{"formula": "amorphous Ta2O5 with 4.7 OH per 100 Å² of surface", "case": "HfCl4 adsorbed on a full inhibitor layer of butylphosphonic acid (bound by BuPO3H2 + OH* → PC4H10O3* + H2O; 4.7 per nm²), less one molecule per cell,, 1.27 nm² supercell, gas pressure 10 Pa", "xc": "transition-state theory on HSE06-D3(BJ)//r2SCAN+rVV10", "remark": "not checked against measurements; one patch of a glass that a learned potential made; the reference layer relaxed to a lower form; the slab has a lower form; with estimated vibrations", "log10 of the equilibrium fractional coverage by the intact molecule, ignoring reactions (250 °C)": 0.0}